DFT results

C5FeSe5 (C2/c), +2% biaxial strain in the (100) plane, other dimensions held by r2SCAN -> effective mass of electrons 2.83 m₀
Ga2SrAs2 (R-3m) by HSE06 (remark: doubtful: it includes the strain energy of another functional's geometry) -> ΔH_f -0.8 eV per atom
Hg3S2Se (R3m) by PBEsol -> minimum optical phonon frequency ω_min at the Γ point (imaginary modes negative) 20.65 cm^-1
TiCa4SiO8 (Cmmm) by SevenNet-0 (machine-learned potential) -> minimum optical phonon frequency ω_min at the Γ point (imaginary modes negative) -72.50 cm^-1
CsVBr6 (F-43m) by HSE06 (remark: doubtful: it includes the strain energy of another functional's geometry) -> ΔH_f -1.1 eV per atom
Mg3As2 (C2/m) by HSE06 -> calculated electronic band gap 1.7 eV [expt.: Mg3As2 (cubic, Ia-3): band gap 2.6 eV]
Ga2Co2Sr (Fddd) by r2SCAN -> mean atomic volume 18 A^3/atom
PtSrSi3 (I4mm) by r2SCAN -> N(E) within ~0.2 eV of E_F 0.284 states/eV per atom